Simulation summary

| crystal | system | theory | remark | result |
|---|---|---|---|---|
| amorphous Nb2O5 | one Ar atom, at one cell's bottleneck, in a ring of 6 Nb and 6 O atoms, centred 1.82 Å from the nearest atom of the undisturbed glass, closest contact Ar to O 2.63 Å | r²SCAN on r²SCAN+rVV10 geometries | not checked against measurements; a learned potential made the glass; bonds of the glass change; the top is approximate, as no saddle converged | barrier to permeation (highest point of the easiest path through the glass, relative to the free gas) 2.09 eV; barrier to diffusion (highest point of the easiest path through the glass, relative to the lowest site) 1.72 eV |
| a-SiCN:H with 39 at.% H (modeled as Si36N22C28H54) | one Ne atom, bottleneck geometry for a single cell: centre to nearest atom of the empty glass 2.17 Å, shortest guest–glass separation Ne···H 2.28 Å | r²SCAN+rVV10 | not checked against measurements; the glass is a bond-switching model | barrier to permeation (highest point of the easiest path through the glass, relative to the free gas) 0.00 eV; barrier to diffusion (highest point of the easiest path through the glass, relative to the lowest site) 0.12 eV; zero-point correction to the barrier to permeation 0.01 eV |
| HfO2 with an amorphous structure | one Kr atom, at one supercell's bottleneck, ringed by 4 Hf and 4 O atoms and centred 1.99 Å from the nearest atom of the empty host, with a closest Kr–O contact of 2.47 Å | r²SCAN on r²SCAN+rVV10 geometries | not checked against measurements; a learned potential made the glass; bonds of the glass change; a lower path may be missing | barrier to permeation (highest point of the easiest path through the glass, relative to the free gas) 6.33 eV; barrier to diffusion (highest point of the easiest path through the glass, relative to the lowest site) 3.85 eV |
| hybrid organosilica glass (SiCOH) with CH2 substituted for one in four bridging oxygens (simulation cell Si32C16O48H32) | one HF molecule, at one supercell's bottleneck, ringed by 9 Si, 1 C and 8 O atoms and centred 2.17 Å from the nearest atom of the empty host, with a closest H–O contact of 1.57 Å | r²SCAN on r²SCAN+rVV10 geometries | not checked against measurements; the glass is a bond-switching model | barrier to permeation (highest point of the easiest path through the glass, relative to the free gas) 0.11 eV; barrier to diffusion (highest point of the easiest path through the glass, relative to the lowest site) 0.55 eV |
| amorphous Si36F8O68 representing fluorosilicate glass (SiOF) with 7 at.% F | one H2 molecule, at one supercell's bottleneck, ringed by 11 Si and 11 O atoms and centred 2.19 Å from the nearest atom of the empty host, with a closest H–O contact of 2.29 Å | rev-vdW-DF2 on r²SCAN+rVV10 geometries | not checked against measurements; the glass is a bond-switching model | barrier to permeation (highest point of the easiest path through the glass, relative to the free gas) 0.22 eV; barrier to diffusion (highest point of the easiest path through the glass, relative to the lowest site) 0.36 eV |
| hydrogenated a-SiC containing 42 atom % H (Si40C44H60 supercell) | one He atom, bottleneck of one cell, ring atoms: 14 Si and 14 C, center to nearest atom of unperturbed glass: 1.23 Å, shortest contact: 1.78 Å for He–H | r²SCAN+rVV10 | not checked against measurements; the glass is a bond-switching model | barrier to permeation (highest point of the easiest path through the glass, relative to the free gas) 0.61 eV; barrier to diffusion (highest point of the easiest path through the glass, relative to the lowest site) 0.62 eV; zero-point correction to the barrier to permeation 0.05 eV |
| BPSG dielectric containing three boron and two phosphorus atoms per 14 silicon atoms (represented by Si28B6P4O75) | one triplet O2 molecule, at one cell's bottleneck, in a ring of 5 Si, 1 B, 1 P and 7 O atoms, centred 2.21 Å from the nearest atom of the undisturbed glass, closest contact O to B 2.46 Å | r²SCAN+rVV10 | not checked against measurements; the glass is a bond-switching model; the search can miss sites where the gas takes an electron or reacts | barrier to permeation (highest point of the easiest path through the glass, relative to the free gas) 0.36 eV; barrier to diffusion (highest point of the easiest path through the glass, relative to the lowest site) 0.66 eV; zero-point correction to the barrier to permeation 0.05 eV |
| Si2N2O with an amorphous structure | one Ar atom, at one supercell's bottleneck, ringed by 5 Si, 4 N and 1 O atoms and centred 1.82 Å from the nearest atom of the empty host, with a closest Ar–O contact of 2.37 Å | rev-vdW-DF2 on r²SCAN+rVV10 geometries | not checked against measurements; a learned potential made the glass | barrier to permeation (highest point of the easiest path through the glass, relative to the free gas) 5.48 eV; barrier to diffusion (highest point of the easiest path through the glass, relative to the lowest site) 5.28 eV |
| amorphous SiO2 of low density | one HCl molecule, at one cell's bottleneck, in a ring of 9 Si and 9 O atoms, centred 2.72 Å from the nearest atom of the undisturbed glass, closest contact H to O 2.71 Å | rev-vdW-DF2 on r²SCAN+rVV10 geometries | not checked against measurements; the glass is a bond-switching model; the top is approximate, as no saddle converged | barrier to permeation (highest point of the easiest path through the glass, relative to the free gas) -0.06 eV; barrier to diffusion (highest point of the easiest path through the glass, relative to the lowest site) 0.30 eV |
| methyl-terminated OSG (SiCOH) with Me/Si ≈ 0.33 (Si30C10O55H30 cell) | one NO molecule, bottleneck geometry for a single cell: centre to nearest atom of the empty glass 2.06 Å, shortest guest–glass separation N···H 2.42 Å | rev-vdW-DF2 on r²SCAN+rVV10 geometries | not checked against measurements; the glass is a bond-switching model; the search can miss sites where the gas takes an electron or reacts; the gas only turns or shifts at the saddle; the top is approximate, as no saddle converged | barrier to permeation (highest point of the easiest path through the glass, relative to the free gas) 0.25 eV; barrier to diffusion (highest point of the easiest path through the glass, relative to the lowest site) 0.50 eV |
| TiO2 with an amorphous structure | one Ne atom | rev-vdW-DF2 on r²SCAN+rVV10 geometries | not checked against measurements; a learned potential made the glass; in some cells the barrier is only a lower bound for its path, or the top is approximate, as no saddle converged | barrier to permeation (highest point of the easiest path through the glass, relative to the free gas, median over 5 cells) 2.13 eV; barrier to diffusion (highest point of the easiest path through the glass, relative to the lowest site, median over 5 cells) 1.75 eV |
| amorphous SiBCN with 8% H (modelled as Si28B24N54C8H10) | one Ar atom, at one cell's bottleneck, in a ring of 8 Si, 3 B and 11 N atoms, centred 1.98 Å from the nearest atom of the undisturbed glass, closest contact Ar to H 2.27 Å | PBE0-D3(BJ) on r²SCAN+rVV10 geometries | not checked against measurements; the glass is a bond-switching model | barrier to permeation (highest point of the easiest path through the glass, relative to the free gas) 1.45 eV |
| a-SiCN:H with 21 at.% H (modeled as Si46N32C26H28) | one CH4 molecule, passing through one cell's bottleneck, a ring of 7 Si, 2 C and 5 N, centre 0.42 Å from the closest atom of the undisturbed matrix, closest approach of H to Si 1.86 Å | r²SCAN+rVV10 | not checked against measurements; the glass is a bond-switching model; bonds of the glass change; for the intact gas, which may also react with the glass | barrier to permeation (highest point of the easiest path through the glass, relative to the free gas) 6.72 eV; barrier to diffusion (highest point of the easiest path through the glass, relative to the lowest site) 6.84 eV; zero-point correction to the barrier to permeation 0.19 eV |
| HfSiO4 with an amorphous structure | one triplet O2 molecule | r²SCAN on r²SCAN+rVV10 geometries | not checked against measurements; a learned potential made the glass; the search can miss sites where the gas takes an electron or reacts; in some cells the energy may include a settling of the glass | barrier to permeation (highest point of the easiest path through the glass, relative to the free gas, median over 5 cells) 1.58 eV; barrier to diffusion (highest point of the easiest path through the glass, relative to the lowest site, median over 5 cells) 1.50 eV |
| non-crystalline silicon oxycarbide containing 9 atom % C but no H (simulation cell Si42C10O64) | one CO molecule, at one supercell's bottleneck, ringed by 7 Si and 7 O atoms and centred 2.31 Å from the nearest atom of the empty host, with a closest C–O contact of 2.52 Å | r²SCAN+rVV10 | not checked against measurements; the glass is a bond-switching model; for the intact gas, which may also react with the glass | barrier to permeation (highest point of the easiest path through the glass, relative to the free gas) 0.65 eV; barrier to diffusion (highest point of the easiest path through the glass, relative to the lowest site) 1.00 eV; zero-point correction to the barrier to permeation 0.06 eV |
| amorphous SiO2 with one OH group to six Si (modelled as Si36O75H6) | one Kr atom, at one cell's bottleneck, in a ring of 7 Si and 7 O atoms, centred 2.16 Å from the nearest atom of the undisturbed glass, closest contact Kr to O 2.75 Å | rev-vdW-DF2 on r²SCAN+rVV10 geometries | not checked against measurements; the glass is a bond-switching model | barrier to permeation (highest point of the easiest path through the glass, relative to the free gas) 1.40 eV; barrier to diffusion (highest point of the easiest path through the glass, relative to the lowest site) 1.73 eV |
| amorphous carbon-doped silicon oxide (SiCOH) with a methyl/Si molar ratio of two thirds (represented by Si27C18O45H54) | one Xe atom | rev-vdW-DF2 on r²SCAN+rVV10 geometries | not checked against measurements; the glass is a bond-switching model; in some cells the top is approximate, as no saddle converged, or one of the path's saddles is unconfirmed, so the barrier may be too low, or a lower path may be missing | barrier to permeation (highest point of the easiest path through the glass, relative to the free gas, median over 5 cells) 0.52 eV; barrier to diffusion (highest point of the easiest path through the glass, relative to the lowest site, median over 5 cells) 0.72 eV |
| amorphous SiN:H network in which H makes up 20% of the atoms (Si44N62H26 cell) | one Ar atom, bottleneck of one cell, ring atoms: 7 Si and 7 N, center to nearest atom of unperturbed glass: 1.72 Å, shortest contact: 2.33 Å for Ar–H | rev-vdW-DF2 on r²SCAN+rVV10 geometries | not checked against measurements; the glass is a bond-switching model; bonds of the glass change | barrier to permeation (highest point of the easiest path through the glass, relative to the free gas) 3.11 eV; barrier to diffusion (highest point of the easiest path through the glass, relative to the lowest site) 2.58 eV |
| amorphous hydrogenated silicon with 10 at.% hydrogen content (simulated as H12Si108) | one Ar atom, at the bottleneck of one cell, ring of 12 Si atoms, centered 2.18 Å from the nearest atom of the unperturbed glass, shortest Ar–Si distance 2.61 Å | PBE0-D3(BJ) on r²SCAN+rVV10 geometries | not checked against measurements; a learned potential made the glass | barrier to permeation (highest point of the easiest path through the glass, relative to the free gas) 5.10 eV; barrier to diffusion (highest point of the easiest path through the glass, relative to the lowest site) 5.05 eV |
| amorphous Si4O5N2 | one triplet O2 molecule, at one cell's bottleneck, in a ring of 7 Si, 2 N and 5 O atoms, centred 2.02 Å from the nearest atom of the undisturbed glass, closest contact O to N 2.32 Å | PBE0-D3(BJ) on r²SCAN+rVV10 geometries | not checked against measurements; a learned potential made the glass; the search can miss sites where the gas takes an electron or reacts | barrier to permeation (highest point of the easiest path through the glass, relative to the free gas) 2.23 eV; barrier to diffusion (highest point of the easiest path through the glass, relative to the lowest site) 2.32 eV |
| organosilicate glass (SiCOH) with one methyl group to each Si (modelled as Si22C22O33H66) | one HF molecule, at one cell's bottleneck, centred 1.32 Å from the nearest atom of the undisturbed glass, closest contact H to O 1.54 Å | r²SCAN on r²SCAN+rVV10 geometries | not checked against measurements; the glass is a bond-switching model; a lower path may be missing | barrier to permeation (highest point of the easiest path through the glass, relative to the free gas) -0.05 eV; barrier to diffusion (highest point of the easiest path through the glass, relative to the lowest site) 0.39 eV |
| phosphosilicate glass with one P to eight Si (modelled as Si32P4O74) | one HF molecule, at one cell's bottleneck, in a ring of 6 Si, 2 P and 8 O atoms, centred 2.18 Å from the nearest atom of the undisturbed glass, closest contact H to O 1.66 Å | r²SCAN+rVV10 | not checked against measurements; the glass is a bond-switching model | barrier to permeation (highest point of the easiest path through the glass, relative to the free gas) 0.09 eV; barrier to diffusion (highest point of the easiest path through the glass, relative to the lowest site) 0.81 eV; zero-point correction to the barrier to permeation 0.08 eV |
| AlN with an amorphous structure | one Ne atom, diffusion bottleneck in one simulation cell, ring of 4 Al + 4 N, center 1.85 Å from the nearest unperturbed host atom, closest contact d(Ne–Al) = 1.99 Å | r²SCAN on r²SCAN+rVV10 geometries | not checked against measurements; a learned potential made the glass; bonds of the glass change | barrier to permeation (highest point of the easiest path through the glass, relative to the free gas) 4.15 eV |
| a-C:H with 36 at.% H (modeled as C96H54) | one HCl molecule, one amorphous cell, at the diffusion path's bottleneck, nearest atom 1.69 Å from its center in the gas-free matrix, minimum penetrant–matrix distance H–H 2.07 Å | rev-vdW-DF2 on r²SCAN+rVV10 geometries | not checked against measurements; the glass is a bond-switching model; for the intact gas, which may also react with the glass | barrier to permeation (highest point of the easiest path through the glass, relative to the free gas) 1.88 eV; barrier to diffusion (highest point of the easiest path through the glass, relative to the lowest site) 2.48 eV |